Simulation summary

crystal, system, theory, remark, result
Al(CH₃)₃ on CH₃-precovered Rh(111) (3.0 CH₃/nm²), lateral cell area: 1.01 nm², rev-vdW-DF2, the search may have missed a lower arrangement of the layer, minimum adsorbate–surface Al–Rh distance 2.45 angstrom; minimum adsorbate–surface C–Rh distance 2.16 angstrom; longest intra-adsorbate Al-C bond length 2.37 angstrom
AlCpCl adsorbed on Al/Rh-terminated RhAl(110), -, rev-vdW-DF2, "some starts fell apart, so it may be short-lived", minimum adsorbate–surface Al–Rh distance 2.50 angstrom; shortest bond from adsorbate Al to surface Al 2.58 angstrom; minimum adsorbate–surface C–Rh distance 2.26 angstrom; minimum adsorbate–surface C–Al distance 2.32 angstrom; maximum C–C bond distance in the adsorbate 1.51 angstrom; intramolecular Al–C bond length of the adsorbed species 2.22 angstrom